DFT results

We ran rev-vdW-DF2 on CCHCHCHC on aluminum-terminated D0₂₃-structured ZrAl3(110) and found that its nearest surface Al distance from adsorbate C is 1.93 Å, its nearest surface Zr distance from adsorbate C is 2.33 Å, its maximum C-C bond length within the adsorbate is 1.44 Å and its longest C-H bond length in the adsorbate is 1.10 Å.
We ran HSE06 on Ti on Hf's site in HfSiO4 [I41/amd] (charge -1, spin 1/2, about D2d symmetry, nucleus: O with 1 Si at 1.63 Å and 2 Hf at 2.11 to 2.25 Å, 4.35 Å from the atom with the most spin, mean of 8 alike) (remark: the sign means little, as η is near 1) and found that its ¹⁷O nuclear quadrupole coupling e²Qq/h is -2.84 MHz and its asymmetry parameter η is 0.93.